## TiWZn₆ (P4/mmm, #123), +1% isotropic strain within the (001) plane
PET-OMat-S (machine-learned potential) results
volume per atom: 14.9 Å3/atom

## molybdenum phosphide (MoP) (P6₃/mmc, #194), uniaxial strain ∥ [11̄00]: +3%
DFT (r2SCAN) results
energy difference ΔE with respect to the unstrained lattice: 11.39 meV per atom
uniaxial tensile stress (negative in compression): 8.328 GPa

## tetragonal perovskite BTO, +1% isotropic strain within the (001) plane
DFT-PBE results
calculated Eg (direct): 2.260 eV
observed: unstrained BaTiO3 (tetragonal, P4mm): smallest direct gap = 3.13 eV (single crystal, 298 K, from k^2 extrapolation, optical absorption edge)

## NaZn₂BO₃F₂ (R32, #155), at p = 5 GPa
DFT-PBEsol results
volume per atom: 11.3 Å3/atom